Simulation summary

MgCsP [P4/nmm, #129] was studied in a fit to the RPA's screening (on r2SCAN's bands), where its range-separation parameter of the model dielectric function equals 1.16 Å⁻¹.
PtYGe [P6$_{3}$/mmc, #194] was studied in r2SCAN, where its volume per atom equals 20.0 Å^3/atom.